Calculated properties

compound & symmetry & case & theory & lattice constant a [angstrom] & lattice parameter c [angstrom] & average distance from the dopant site to its 6 nearest neighbors [angstrom] & volume change per atom [%] \\
\hline
Sc$_{6}$TeO$_{12}$ & R$\bar{3}$ & In atom occupying a Sc lattice site, 1/12 substitution & HSE06 & 9.268 & 8.747 & 2.177 & 0.751 \\